First-principles data

crystal	symmetry	theory	result
monoclinic ordered RhSb$_{0.25}$As$_{0.75}$	Pm	r²SCAN	As 4s orbital occupancy per atom 1.6; barycentre of the filled part of the As 4s band referenced to the Fermi energy -12.16 eV; As 4p orbital occupancy per atom 3.3; barycentre of the filled part of the As 4p band referenced to the Fermi energy -4.78 eV
trigonal AcInIO$_6$	P312	r²SCAN	O quadrupolar coupling magnitude 6.59 MHz; maximum oxygen nuclear quadrupole resonance (NQR) frequency 1.89 MHz